compound; space group; case; theory; remark; result
TiS (titanium monosulfide); P6̄m2; (112̄0) surface plane, film 6.4 angstroms in thickness; DFT-PBE; -; density of states within about 0.2 eV of the Fermi energy 0.882 states/eV per atom
Zr (zirconium); Fm3̄m; (001) surface plane, film 4.5 angstroms in thickness; DFT-PBEsol; -; density of states within about 0.2 eV of the Fermi energy 1.316 states/eV per atom
WCrN₂; I4mm; -; AM05; -; "density of states within about 0.2 eV of the Fermi energy 0.587 states/eV per atom; average Fermi velocity 3.538 10⁵ m/s"
InBi (indium bismuthide); P4/nmm; (001) surface plane, film 9.7 angstroms in thickness; DFT-PBE; doubtful; density of states within about 0.2 eV of the Fermi energy 0.334 states/eV per atom
CoNiAs₂; P3̄m1; -; optB86b-vdW; -; "density of states within about 0.2 eV of the Fermi energy 0.690 states/eV per atom; average Fermi velocity 4.382 10⁵ m/s"
B11 TiAg; P4/nmm; (100) surface, 7.3 Å film; DFT-PBE; -; density of states within about 0.2 eV of the Fermi energy 0.990 states/eV per atom
orthorhombic TiNiSi; Pnma; (001) surface, 13.9 Å film; DFT-PBEsol; -; density of states within about 0.2 eV of the Fermi energy 0.698 states/eV per atom
(112̄0) ZrWC₂ surface; P6̄m2; film 6.2 angstroms in thickness; DFT-PBEsol; -; density of states within about 0.2 eV of the Fermi energy 0.571 states/eV per atom